Calculated properties

crystal, space group, case, theory, Bader charge of Mn (at the transition state) [e], magnetic moment of Mn (at the transition state) [μB], relaxation volume (at the transition state) [Å³], shortest Mn-Nb distance (at the transition state) [Å], shortest Mn-B distance (at the transition state) [Å]
hexagonal NbB2 (niobium diboride), "P6/mmm, #191", Mn_i diffusion, r2SCAN, -0.03, 0, 17.1, 1.93, 2.00